First-principles data

We ran WC on Y2AuO4 [No. 139] and found that its lowest Γ-point phonon frequency excluding acoustic modes (imaginary reported as negative) is -160.6 cm^-1.
When BaTiO3 [No. 38] (under 6 GPa pressure) is calculated with GGA-PBE, the lowest Γ-point phonon frequency excluding acoustic modes (imaginary reported as negative) is -82.81 cm^-1, the average electronic part of the relative permittivity is 6.047 and the n_avg (long-wavelength limit, mean over directions) is 2.459. Measurements on BaTiO3 (P4mm) at ambient pressure find an electronic permittivity of 5.8 (square of refractive index). Measurements on BaTiO3 (orthorhombic, Amm2) at ambient pressure find a refractive index of 2.395 (at 589 nm, least principal value).
When Y4Bi3Sb [Pm-3m] (+1.5% shear strain between [110] and [001]) is calculated with GGA-PBE, the lowest Γ-point phonon frequency excluding acoustic modes (imaginary reported as negative) is 48.01 cm^-1.
When a 2D sheet of ordered W0.5Mo0.5SSe (+3.2% uniaxial strain along the shortest lattice vector) is calculated with PET-MAD-S 1.6+D3(BJ) (machine-learned potential), the lowest Γ-point phonon frequency excluding acoustic modes (imaginary reported as negative) is 117.1 cm^-1.
We ran PET-OMat-S (machine-learned potential) on NiAgCu [P3m1] and found that its lowest Γ-point phonon frequency excluding acoustic modes (imaginary reported as negative) is 80.39 cm^-1.
We ran rigid-ion Morse (force field) on Si2GeO6 [No. 5] ((010) biaxial strain, ε = -1.6%) and found that its lowest Γ-point phonon frequency excluding acoustic modes (imaginary reported as negative) is 148.7 cm^-1.
When ThOs2B2 [No. 70] ((010) biaxial strain, ε = +1%) is calculated with GGA-PBEsol, the lowest Γ-point phonon frequency excluding acoustic modes (imaginary reported as negative) is 59.35 cm^-1.
We ran GGA-PBE on a 2D sheet of BiSbSeTe2 (biaxial in-plane strain ε = +2%) and found that its lowest Γ-point phonon frequency excluding acoustic modes (imaginary reported as negative) is 37.12 cm^-1.
We ran PET-OMat-S (machine-learned potential) on In3SbP2 [No. 119] ((110) biaxial strain, ε = -1.5%) and found that its lowest Γ-point phonon frequency excluding acoustic modes (imaginary reported as negative) is 39.80 cm^-1.
We ran rev-vdW-DF2 on MoReS2Te2 [No. 187] and found that its lowest Γ-point phonon frequency excluding acoustic modes (imaginary reported as negative) is 24.87 cm^-1.
We ran MACE-MPA-0 (machine-learned potential) on WRuIrPt [No. 25] and found that its lowest Γ-point phonon frequency excluding acoustic modes (imaginary reported as negative) is 92.47 cm^-1.
We ran GGA-PBE on cubic HfO2 and found that its lowest Γ-point phonon frequency excluding acoustic modes (imaginary reported as negative) is 225.5 cm^-1.
When HfSiC2 [No. 186] is calculated with PET-OMAD-S (machine-learned potential), the lowest Γ-point phonon frequency excluding acoustic modes (imaginary reported as negative) is 44.97 cm^-1.
When Co2ZrSi2 [No. 139] is calculated with r2SCAN meta-GGA, the lowest Γ-point phonon frequency excluding acoustic modes (imaginary reported as negative) is 171.1 cm^-1.
When Pb2NbZrO6 [No. 123] is calculated with SevenNet-0 (machine-learned potential), the lowest Γ-point phonon frequency excluding acoustic modes (imaginary reported as negative) is -106.8 cm^-1.
We ran r2SCAN meta-GGA on IrO2 [P42/mnm] (-2% uniaxial strain along [110]) and found that its lowest Γ-point phonon frequency excluding acoustic modes (imaginary reported as negative) is 172.1 cm^-1.
We ran rVV10 on ordered AlAs0.5Sb0.5 [No. 160] ((11-20) biaxial strain, ε = +2%) and found that its lowest Γ-point phonon frequency excluding acoustic modes (imaginary reported as negative) is 60.54 cm^-1.
When a 2D sheet of MoS2 (biaxial in-plane strain ε = -0.8%) is calculated with REBO (force field), the lowest Γ-point phonon frequency excluding acoustic modes (imaginary reported as negative) is 282.7 cm^-1.
When TaSi2C2Sn [P3m1] is calculated with PET-OMat-S (machine-learned potential), the lowest Γ-point phonon frequency excluding acoustic modes (imaginary reported as negative) is 67.49 cm^-1.
We ran MACE-MPA-0 (machine-learned potential) on CaZrO3 [No. 99] (remark: doubtful: it relaxed to a cell whose proportions differ from the given one's by over 8%) and found that its lowest Γ-point phonon frequency excluding acoustic modes (imaginary reported as negative) is 53.99 cm^-1.
When Na3As-type Na3Sb ((0001) biaxial strain, ε = +1.5%) is calculated with PET-OMAD-S (machine-learned potential), the lowest Γ-point phonon frequency excluding acoustic modes (imaginary reported as negative) is 43.76 cm^-1.
We ran Stillinger-Weber (force field) on ordered HgS0.5Se0.5 [No. 26] and found that its lowest Γ-point phonon frequency excluding acoustic modes (imaginary reported as negative) is 47.68 cm^-1.
When a 2D sheet of ordered InSe0.5S0.5 is calculated with GGA-PBEsol, the lowest Γ-point phonon frequency excluding acoustic modes (imaginary reported as negative) is 41.02 cm^-1.
We ran MACE-MPA-0 (machine-learned potential) on Co4AlGe3 [No. 146] and found that its lowest Γ-point phonon frequency excluding acoustic modes (imaginary reported as negative) is 131.7 cm^-1.
We ran GGA-PBE on GeC [No. 166] and found that its lowest Γ-point phonon frequency excluding acoustic modes (imaginary reported as negative) is 136.7 cm^-1.
We ran SevenNet-l3i5 (machine-learned potential) on Ti3Ru5 [No. 229] and found that its lowest Γ-point phonon frequency excluding acoustic modes (imaginary reported as negative) is 75.18 cm^-1.
When MgGa2P2 [No. 166] (cell parameters taken from MgGa2As2) is calculated with WC, the lowest Γ-point phonon frequency excluding acoustic modes (imaginary reported as negative) is 79.31 cm^-1.
We ran AM05 on β-CuPd ((001) biaxial strain, ε = -1%) and found that its lowest Γ-point phonon frequency excluding acoustic modes (imaginary reported as negative) is 230.1 cm^-1.
We ran MACE-MPA-0 (machine-learned potential) on Pb2ScTaO6 [No. 123] and found that its lowest Γ-point phonon frequency excluding acoustic modes (imaginary reported as negative) is -142.2 cm^-1.
We ran GGA-PBE on MnSi2 [No. 140] and found that its lowest Γ-point phonon frequency excluding acoustic modes (imaginary reported as negative) is 126.0 cm^-1.
We ran GGA-PBEsol on MgAl3 [Cmmm] (-1.5% biaxial strain in the (001) plane) and found that its lowest Γ-point phonon frequency excluding acoustic modes (imaginary reported as negative) is 128.0 cm^-1.
We ran PET-MAD-S 1.6 (machine-learned potential) on Zr2CN [P-3m1] and found that its lowest Γ-point phonon frequency excluding acoustic modes (imaginary reported as negative) is 169.5 cm^-1.